{"formula": "monoclinic Ga₄Sc₂La₃", "sg": "C2/m, no. 12", "xc": "r2SCAN", "remark": "metallic, and in good metals electrons carry most of the heat", "bulk over shear modulus": 1.85, "longitudinal sound speed [km/s]": 4.16, "transverse sound speed [km/s]": 2.33, "mean sound speed [km/s]": 2.60, "Debye temperature [K]": 261, "minimum lattice thermal conductivity [W/(m K)]": 0.56}